Computed values

With r²SCAN, corrected for spin-orbit coupling, we obtain for SrAuSi3 in I4mm a formation energy per atom of -0.40 eV atom⁻¹.